[MACE-MPA-0 (machine-learned potential)] Ti3InO in Cmmm: bulk modulus = 113 GPa
[PET-OMat-S (machine-learned potential)] Lu2Sc2InN5 in R3m, #160: bulk modulus = 183 GPa
[DFT (PBEsol)] HfTiSi in P4/nmm, #129: bulk modulus = 148 GPa
[HISS+SOC] Al2Ga2GeSb2Te in C2, #5: bulk modulus = 58 GPa